Calculated properties

Task: estimate the r²SCAN result for NaBeAs (P63/mmc, hexagonal) (biaxially strained by +1% in the (10-10) plane) (remark: without LO-TO splitting).
Answer: highest phonon wavenumber at q = 0 (without LO–TO splitting) 578 cm^-1